Computed values

When Mo(acac)3 on Mo(110) precovered with 24.0 × 10¹⁴ B atoms/cm² (1.75 nm² cell, acac: acetylacetonate) is calculated with rev-vdW-DF2 (remark: the search may have missed a lower arrangement of the layer), the shortest C-B distance (adsorbate C, surface B) is 1.64 Å, the max. C-C bond length (adsorbate) is 1.55 Å, the longest molybdenum-oxygen bond length in the adsorbate is 2.12 Å and the longest carbon-oxygen bond length in the adsorbate is 1.43 Å.